Calculated properties

With r2SCAN, we obtain for Sr<sub>5</sub>In<sub>2</sub>Ge in I4/mcm, no. 140 a magnetic moment of 0.20 μB per atom. Calculations on BaScP in P4/nmm, no. 129 with r2SCAN+rVV10 yield a magnetic moment of 0.03 μB per atom. Calculations on Rb3Li2PuF9 in P-3m1 with r2SCAN yield a magnetic moment of 0.27 μB per atom. With r2SCAN+U, we obtain for NaLiUI<sub>6</sub> in P-31c, no. 163 a magnetic moment of 0.00 μB per atom. Calculations on Fe<sub>4</sub>P<sub>3</sub> in C2/m, no. 12 with r2SCAN yield a magnetic moment of 0.00 μB per atom. Calculations on MoNi<sub>5</sub>Pt<sub>6</sub> in Immm, no. 71 with r2SCAN yield a magnetic moment of 0.16 μB per atom. With r2SCAN, we obtain for RaSrCuO<sub>3</sub> in C2/m, no. 12 a magnetic moment of 0.00 μB per atom. With r2SCAN, we obtain for Mo<sub>2</sub>Co<sub>6</sub>P<sub>3</sub> in Pmmn, no. 59 a magnetic moment of 0.62 μB per atom. With r2SCAN+rVV10, we obtain for Ag3Cd2Cl8 in C2/m a magnetic moment of 0.00 μB per atom. With r2SCAN, we obtain for La<sub>4</sub>Ti<sub>5</sub>O<sub>2</sub>S<sub>12</sub> in Amm2, no. 38 a magnetic moment of 0.09 μB per atom. Calculations on Ba4 O8 Pd1 Ta1 in No. 65 with r2SCAN yield a magnetic moment of 0.00 μB per atom. With r2SCAN, we obtain for EuAlB<sub>3</sub>O<sub>7</sub> in Cmme, no. 67 a magnetic moment of 0.58 μB per atom.